{"compound": "amorphous HfO2 with 6.7×10¹⁴ OH/cm²", "system": "reaction HfCl4 → HfCl3* + Cl* at a full inhibitor layer of hexanethiol (bound by HexSH + OH* → C6H13S* + H2O; 4.2 per nm²), less one molecule per cell,, 1.19 nm² slab cell, gas phase at 10 Pa", "method": "transition-state theory on HSE06-D3(BJ)//r²SCAN+rVV10", "remark": "not checked against measurements; an unconfirmed saddle; one patch of a glass that a learned potential made; the product can fall back, so it assumes a further step that takes 1 s; with estimated vibrations", "log10 of the net rate per site in s⁻¹ at 150 °C, ignoring competing reactions": -8.1, "log10 of the net rate per site in s⁻¹ at 250 °C, ignoring competing reactions": -6.5, "log10 of the net rate per site in s⁻¹ at 350 °C, ignoring competing reactions": -5.4}
{"compound": "bare Cu(111)", "system": "reaction Ru(EtCp)2 → C14H17Ru* + H* (by C-H scission; Ru(EtCp)2 = bis(ethylcyclopentadienyl)ruthenium) at a full inhibitor layer of butanethiol (bound by BuSH → C4H9S* + ½ H2; 6.1 per nm²), less one molecule per cell,, 1.48 nm² cell, gas at 10 Pa", "method": "transition-state theory on rev-vdW-DF2//r²SCAN+rVV10", "remark": "not checked against measurements; an unconfirmed saddle; assumes that the H is carried off; with estimated vibrations", "log10 of the net rate per site in s⁻¹ at 150 °C, ignoring competing reactions": -22.1, "log10 of the net rate per site in s⁻¹ at 250 °C, ignoring competing reactions": -18.0, "log10 of the net rate per site in s⁻¹ at 350 °C, ignoring competing reactions": -15.1}
{"compound": "clean (0001) facet of Ru", "system": "reaction SiMe3(OMe) → C4H11OSi* + H* (by C-H scission; SiMe3(OMe) = methoxytrimethylsilane), 1.01 nm² slab cell, gas phase at 10 Pa", "method": "transition-state theory on r²SCAN+rVV10", "remark": "this method missed its lab check on sticking probabilities; assumes that the H is carried off", "log10 of the net rate per site in s⁻¹ at 150 °C, ignoring competing reactions": 4.4, "log10 of the net rate per site in s⁻¹ at 250 °C, ignoring competing reactions": 4.3, "log10 of the net rate per site in s⁻¹ at 350 °C, ignoring competing reactions": 4.2, "log10 of the net rate per site in s⁻¹ at 450 °C, ignoring competing reactions": 3.8}
{"compound": "amorphous SiO2 with 4.1×10¹⁴ OH/cm²", "system": "reaction [C4H10O2Si]H* + Ru(EtCp)2 → [C4H10O2Si]Ru(EtCp)* + EtCpH (Ru(EtCp)2 = bis(ethylcyclopentadienyl)ruthenium) at a full inhibitor layer of butyltrihydroxysilane (bound by Si(nBu)(OH)3 + H* → SiC4H11O2* + H2O; 2.8 per nm²), less one molecule per cell,, 1.45 nm² slab cell, gas phase at 10 Pa", "method": "transition-state theory on rev-vdW-DF2//r²SCAN+rVV10", "remark": "not checked against measurements; an unconfirmed saddle; one patch of a glass that a learned potential made; the product can fall back, so it assumes a further step that takes 1 s; the separated products may be too high; the slab has a lower form; with estimated vibrations", "log10 of the net rate per site in s⁻¹ at 150 °C, ignoring competing reactions": -19.1, "log10 of the net rate per site in s⁻¹ at 250 °C, ignoring competing reactions": -16.1, "log10 of the net rate per site in s⁻¹ at 350 °C, ignoring competing reactions": -13.5}
{"compound": "amorphous Si3N4 film surface with NH2 and NH site densities of 4.3 and 4.3 nm⁻², respectively", "system": "reaction N-H* + Ru(EtCp)2 → N-Ru(EtCp)* + EtCpH (Ru(EtCp)2 = bis(ethylcyclopentadienyl)ruthenium) at a full inhibitor layer of butanal (bound by butanal → C4H8O*; 0.9 per nm²), 1.16 nm² slab cell, gas phase at 10 Pa", "method": "transition-state theory on r²SCAN+rVV10", "remark": "not checked against measurements; its edge-sharing tetrahedra may be unusually reactive; one patch of a glass that a learned potential made; the slab has a lower form; with estimated vibrations", "log10 of the net rate per site in s⁻¹ at 150 °C, ignoring competing reactions": -18.8, "log10 of the net rate per site in s⁻¹ at 250 °C, ignoring competing reactions": -15.5, "log10 of the net rate per site in s⁻¹ at 350 °C, ignoring competing reactions": -13.2}
{"compound": "bare TiN(100)", "system": "reaction MoF6 → MoF5* + F* at a full inhibitor layer of 3-hexyne (bound by hexyne → C6H9* + ½ H2; 2.8 per nm²), 1.78 nm² cell, gas at 10 Pa", "method": "transition-state theory on optB88-vdW//r²SCAN+rVV10", "remark": "not checked against measurements; its electronic state is in doubt; no saddle was found; the product can fall back, so it assumes a further step that takes 1 s; the products lie above the transition state; with estimated vibrations", "log10 of the net rate per site in s⁻¹ at 250 °C, ignoring competing reactions": 0.1, "log10 of the net rate per site in s⁻¹ at 400 °C, ignoring competing reactions": 0.0, "log10 of the net rate per site in s⁻¹ at 550 °C, ignoring competing reactions": 0.0}
{"compound": "amorphous Al2O3 with 7.2 OH per nm²", "system": "reaction CF3COOH → C2O2F3* + H*, 1.11 nm² cell, gas at 10 Pa", "method": "transition-state theory on ωB97M-V//r²SCAN+rVV10", "remark": "r2SCAN+rVV10 missed its lab check on sticking probabilities; no saddle was found; one patch of a glass that a learned potential made; the product can fall back, so it assumes a further step that takes 1 s; the slab has a lower form", "log10 of the net rate per site in s⁻¹ at 150 °C, ignoring competing reactions": 4.4, "log10 of the net rate per site in s⁻¹ at 250 °C, ignoring competing reactions": 1.8, "log10 of the net rate per site in s⁻¹ at 350 °C, ignoring competing reactions": -0.8, "log10 of the net rate per site in s⁻¹ at 450 °C, ignoring competing reactions": -2.6}
{"compound": "Cu2O(100) with 5.6 bridging OH/nm² (model of native copper oxide)", "system": "reaction C4H12NOSi* + H2O → C4H13NOSi + OH* at a full inhibitor layer of bis(dimethylamino)dimethylsilane (bound by SiMe2(NMe2)2 + H* → SiC4H12N* + C2H7N; 1.4 per nm²), 1.43 nm² slab cell, gas phase at 10 Pa", "method": "transition-state theory on rev-vdW-DF2//r²SCAN+rVV10", "remark": "r2SCAN+rVV10 missed its lab check on layers' densities and losses; the saddle may be that of another motion", "log10 of the net rate per site in s⁻¹ at 150 °C, ignoring competing reactions": -9.1, "log10 of the net rate per site in s⁻¹ at 250 °C, ignoring competing reactions": -7.0, "log10 of the net rate per site in s⁻¹ at 350 °C, ignoring competing reactions": -5.6, "log10 of the net rate per site in s⁻¹ at 450 °C, ignoring competing reactions": -4.5}
{"compound": "hydrogen-passivated Si0.5Ge0.5(100)-(2×1) surface with a single H on every dimer atom", "system": "reaction PCl3 → PCl2* + Cl* (opening one of the surface's Si-Ge bonds), 1.22 nm² slab cell, gas phase at 10 Pa", "method": "transition-state theory on r²SCAN+rVV10", "remark": "this method missed its lab check on sticking probabilities; a lower path may exist; one random arrangement of the alloy; with estimated vibrations", "log10 of the net rate per site in s⁻¹ at 150 °C, ignoring competing reactions": -12.6, "log10 of the net rate per site in s⁻¹ at 250 °C, ignoring competing reactions": -10.3, "log10 of the net rate per site in s⁻¹ at 350 °C, ignoring competing reactions": -8.6, "log10 of the net rate per site in s⁻¹ at 450 °C, ignoring competing reactions": -7.5}
{"compound": "clean (110) facet of W", "system": "reaction Mo(CO)6 → Mo(CO)5* + CO* at a full inhibitor layer of thiophene (bound by thiophene → C4H4S*; 2.7 per nm²), less one molecule per cell,, 1.48 nm² slab cell, gas phase at 10 Pa", "method": "transition-state theory on optB88-vdW//r²SCAN+rVV10", "remark": "not checked against measurements; an upper limit; other bonds change too; with estimated vibrations", "log10 of the net rate per site in s⁻¹ at 150 °C, ignoring competing reactions": 4.2, "log10 of the net rate per site in s⁻¹ at 250 °C, ignoring competing reactions": 4.2, "log10 of the net rate per site in s⁻¹ at 350 °C, ignoring competing reactions": 4.1}
{"compound": "hydroxylated m-ZrO2(-111) with 4.5 bridging OH/nm²", "system": "reaction [C4H8O]H* + HfCl4 → [C4H8O]HfCl3* + HCl at a full inhibitor layer of butanal (bound by butanal + H* → C4H9O*; 3.0 per nm²), 1.33 nm² slab cell, gas phase at 10 Pa", "method": "transition-state theory on optB88-vdW//r²SCAN+rVV10", "remark": "not checked against measurements; an unconfirmed saddle; the separated products may be too high; with estimated vibrations", "log10 of the net rate per site in s⁻¹ at 150 °C, ignoring competing reactions": 4.2, "log10 of the net rate per site in s⁻¹ at 250 °C, ignoring competing reactions": 4.1, "log10 of the net rate per site in s⁻¹ at 350 °C, ignoring competing reactions": 4.1}
{"compound": "AlN(0001) with 0.75 ML NH2 + 0.25 ML NH3 on the surface Al atoms", "system": "reaction N-H* + Hf(OiPr)4 → N-Hf(OiPr)3* + iPrOH (Hf(OiPr)4 = tetraisopropoxohafnium), 1.00 nm² slab cell, gas phase at 10 Pa", "method": "transition-state theory on r²SCAN+rVV10", "remark": "this method missed its lab check on sticking probabilities; a lower path may exist; crowded by its periodic images; the polar slab has an unscreened field", "log10 of the net rate per site in s⁻¹ at 150 °C, ignoring competing reactions": -0.5, "log10 of the net rate per site in s⁻¹ at 250 °C, ignoring competing reactions": -1.5, "log10 of the net rate per site in s⁻¹ at 350 °C, ignoring competing reactions": -2.2, "log10 of the net rate per site in s⁻¹ at 450 °C, ignoring competing reactions": -2.6}